- KCu2Te2 [I4/mmm]: r²SCAN line resistivity at 8 nm linewidth and 300 K (square cross-section, r2SCAN) 35.0 uOhm cm
- Be$_2$Co$_2$Th [I4/mmm]: r²SCAN line resistivity at 8 nm linewidth and 300 K (square cross-section, r2SCAN) 16.8 uOhm cm
- PdSb$_3$Ti$_2$ [P-4m2]: r²SCAN line resistivity at 8 nm linewidth and 300 K (square cross-section, r2SCAN) 60.4 uOhm cm
- Al$_3$Ga$_2$OsTh$_3$ [P-62m]: r²SCAN line resistivity at 8 nm linewidth and 300 K (square cross-section, r2SCAN) 54.4 uOhm cm